First-principles data

| Compound | Space group | System | Functional | Mean atomic volume [Å3/atom] |
|---|---|---|---|---|
| CuAgCdGeTe4 | I-4 | - | r2SCAN-L | 30.8 |
| CsI6V | C2/m, #12 | - | PET-OMat-S (machine-learned potential) | 46.1 |
| In3Ga2AlAs6 | Pmm2 | - | r2SCAN+D3(BJ)-ATM | 25.2 |
| Si3Sn | Imm2, #44 | -0.8% uniaxial strain along [001] | HSE | 23.2 |